Calculated properties

r²SCAN run on In2IrMg (space group Cmcm) finished: G-modulus = 28.9 GPa, E = 78.7 GPa, ν = 0.36, theoretical density = 9.14 g/cc, bulk modulus B = 91.9 GPa, universal anisotropy index A^U = 2.0